formula  space group  method  calculated density [g/cm^3]  E_coh per atom [eV atom⁻¹]
NaLiS  P6_3/mmc, hexagonal  DFT-r2SCAN  1.95  3.22